## ZnCu₄In (F4̄3m)
vdW-DF-cx results
computed band gap: 0.0 eV

## PtCu₃Al₆ (P3m1), +2.4% biaxial strain in the (0001) plane, other dimensions held
PET-OMat-S (machine-learned potential) results
energy relative to the unstrained cell: 13.35 meV/atom
mean in-plane stress, positive in tension: 5.536 GPa

## Mg3Hg2S5 (I-4m2)
DFT (r2SCAN) results
hole mass (harmonic mean over directions): 0.603 m_e
shear modulus (Hill average): 18.19 GPa
Young's modulus (Hill average): 49.54 GPa
elastic constant C11: 90.90 GPa
elastic constant C12: 36.72 GPa

## SnGeSi₇C₃ (Cm), -3% biaxial strain in the (001) plane
DFT (PBEsol) results
density of states within about 0.4 eV of the Fermi level: 0.229 states/eV per atom
energy relative to the unstrained cell: 17.64 meV/atom
mean in-plane stress, positive in tension: -5.845 GPa

## Rb2PdF3Cl (Amm2)
TASK results
remark: doubtful
hole mass (harmonic mean over directions): 2.292 m_e

## TaMo₂O₈ (C2/m)
DFT-LDA results
density of states within about 0.4 eV of the Fermi level: 0.233 states/eV per atom

## Ti₂NbVSi₄ (Pmmm)
OFR2 results
volume: 14 Å³/atom

## Pb₄CdS₄Te (I4/m)
DFT (r2SCAN) results
remark: doubtful
hole mass (harmonic mean over directions): 0.454 m_e

## Ca₃CoO (Pm3̄m), spins up-up-down
HISS results
computed band gap: 0.0 eV

## Ca₂Cu₂Zn (Immm)
DFT (PBEsol) results
remark: without LO-TO splitting
top optical phonon: 208 cm-1

## AlGa₄NP₄ (R3m), -1.5% biaxial strain in the (0001) plane
DFT (r2SCAN) results
energy relative to the unstrained cell: 5.838 meV/atom
mean in-plane stress, positive in tension: -3.502 GPa

## CaHfSiO₅ (C2/c)
TASK results
remark: doubtful
hole mass (harmonic mean over directions): 1.243 m_e